Calculated properties

[r2SCAN+rVV10] CuLiSc2Se4 (C2/m, no. 12): total magnetic moment per atom = 0.00 Bohr magnetons per atom
[r2SCAN] Na5VO4(SO4) (P21): formation energy with respect to competing phases = 32 meV/atom
[r2SCAN+rVV10] GaTaO4 (gallium tantalate) (Pnc2, no. 30): ρ = 8.25 g/cm3, cohesive energy = 6.51 eV atom⁻¹
[HSE06] CdF2 (P42/mnm): total magnetic moment per atom = 0.00 Bohr magnetons per atom
[r2SCAN] ClLi2MnSe2 (P-3m1, no. 164): E_form = -1.36 eV atom⁻¹
[r2SCAN] B2MnTa2 (P4/mbm, no. 127): largest site-resolved magnetic moment = 1.36 Bohr magnetons, spontaneous magnetization = 0.00 T, modulus of the electron spin polarization P(E_F) = 0.0 %, energy change from FM to the most stable non-FM ordering = -27 meV per magnetic atom
[r2SCAN+rVV10] Be2F5Na (Cm, no. 8): ρ = 2.57 g/cm3, formation energy with respect to competing phases = 73 meV/atom, cohesive energy = 5.01 eV atom⁻¹
[r2SCAN+rVV10] Mn2NiO6V (P1, no. 1): E_form = -2.11 eV atom⁻¹